DFT results

Compound & Space group & Functional & Mean Rb-site bond distance (CN = 18) [Å] \\
\hline
monoclinic RbAgAu$_{2}$Se$_{2}$ & C2/m, monoclinic & r²SCAN & 3.997 \\